Calculations on rhombohedral ordered Ge0.25Si0.75 (R-3m) with GGA-PBEsol yield a bulk modulus K of 88 GPa.
With DFT-LDA, we obtain for tetragonal PdCoSi4 (palladium cobalt silicide) (P4/mmm) (biaxial ε∥ = +0.75%, (001) plane) a D(E) averaged from about 0.2 eV below to about 0.2 eV above EF of 0.216 states/eV per atom.
With BLYP, we obtain for rhombohedral B2PSb (R3m) a theoretical minimum vertical band gap of 1.649 eV.
Calculations on trigonal ordered Hg0.5Zn0.5S (P3m1) (P3m1 atomic arrangement with 38% mixed pairs) with GGA-PBEsol yield a ρ_calc of 6.168 g cm⁻³, a mean nearest-neighbour (NN) spacing of 2.385 angstrom, a unit cell dimension a of 3.949 angstrom and a lattice parameter c of 26.31 angstrom.
With revPBE, we obtain for trigonal TiLuSeO6 (P312) (remark: doubtful: the average over energy may be far from the value at the Fermi level itself, and can even change the other way) a D(E) averaged from about 0.2 eV below to about 0.2 eV above EF of 0.499 states/eV per atom.
With PET-OMat-S (machine-learned potential), we obtain for In2Ga2SbAs2P (Pmm2) a lowest optical-branch frequency at the BZ center (negative for an imaginary mode) of 49.85 1/cm.
Calculations on rhombohedral W-Co-Al compound WCoAl10 (R-3) with EAM (force field) (remark: without LO-TO splitting) yield a maximum zone-center phonon frequency (no LO-TO splitting) of 300 1/cm.
Calculations on trigonal TiSSe (P-3m1) ([1-100] axis strained uniaxially by +2%) with PBE+D3(BJ) yield a D(E) averaged from about 0.2 eV below to about 0.2 eV above EF of 0.275 states/eV per atom, a strain energy per atom of 2.666 meV/atom and a stress along the uniaxial loading direction (positive for tension) of 2.423 GPa.
With DFT-LDA, we obtain for trigonal Zn2GeTe3 (P3m1) an E_f of -0.2 eV/atom.
Calculations on monoclinic TaPtSe4 (tantalum platinum selenide) (C2/c) ([010] axis strained uniaxially by +1.5%) with optB88-vdW yield a D(E) averaged from about 0.4 eV below to about 0.4 eV above EF of 0.501 states/eV per atom.
With SCAN, we obtain for trigonal ordered In0.5Ga0.25Al0.25N (P3m1) an average volume per atom of 13 A^3/atom.
With SevenNet-0 (machine-learned potential), we obtain for orthorhombic Co-Cu compound CoCu3 (Cmmm) a lowest optical-branch frequency at the BZ center (negative for an imaginary mode) of 103.3 1/cm.
Calculations on β′-ZnAg (Pm-3m) with PET-MAD-S 1.6 (machine-learned potential) yield a bulk modulus K of 89 GPa.
Calculations on monoclinic AgCu2Al3O6 (silver copper aluminum oxide) (C2/m) (biaxial ε∥ = -1.5%, (001) plane) with GGA-PBE yield an electron band mass of 0.63 m0.
Calculations on FeSi-type ruthenium monosilicide with GGA-PBEsol yield an average volume per atom of 13 A^3/atom.
Calculations on a nanosheet of stannous sulfide with GGA-PBE yield an EA of 3.2 eV.